Simulation summary

| crystal | symmetry | system | functional | D(E) averaged from about 0.2 eV below to about 0.2 eV above E<sub>F</sub> [states/eV per atom] | strain energy E<sub>s</sub> [meV atom⁻¹] | mean biaxial stress (tension positive) [GPa] |
|---|---|---|---|---|---|---|
| TiNbAlC | P-3m1 | -0.75% biaxial strain in the (0001) plane | GGA-PBE | 0.306 | 1.835 | -2.633 |
| Si2GeSn | R3m | +3% biaxial strain in the (10-10) plane | GGA-PBE | 0.082 | 17.14 | 3.577 |